{"compound": "tetragonal SbPCl4F6", "space_group": "P4/n", "method": "r2SCAN+rVV10 shifted to the HSE06 gap", "long-wavelength refractive index": 1.60, "high-frequency dielectric constant ε_∞": 2.56, "real part of the complex refractive index at 589 nm": 1.62, "birefringence in the long-wavelength limit": 0.003, "birefringence at a wavelength of 589 nm": 0.004, "ν_d": 54}
{"compound": "triclinic C2H7CeO8S", "space_group": "P-1", "method": "r2SCAN+rVV10 shifted to the HSE06 gap", "long-wavelength refractive index": 1.57, "high-frequency dielectric constant ε_∞": 2.47, "real part of the complex refractive index at 589 nm": 1.58, "birefringence in the long-wavelength limit": 0.055, "birefringence at a wavelength of 589 nm": 0.057, "ν_d": 93}
{"compound": "orthorhombic BaPb2Se3", "space_group": "Immm", "method": "r2SCAN shifted to the HSE06 gap + SOC", "long-wavelength refractive index": 3.38, "high-frequency dielectric constant ε_∞": 11.4, "real part of the complex refractive index at 589 nm": 4.14, "birefringence in the long-wavelength limit": 0.319, "birefringence at a wavelength of 589 nm": 0.380, "direct optical absorption onset E_onset at 1 μm⁻¹ [eV]": 1.34}
{"compound": "rhombohedral RbIrS2", "space_group": "R3m", "method": "r2SCAN shifted to the HSE06 gap", "long-wavelength refractive index": 2.71, "high-frequency dielectric constant ε_∞": 7.36, "real part of the complex refractive index at 589 nm": 2.98, "birefringence in the long-wavelength limit": 0.482, "birefringence at a wavelength of 589 nm": 0.641, "direct optical absorption onset E_onset at 1 μm⁻¹ [eV]": 2.47}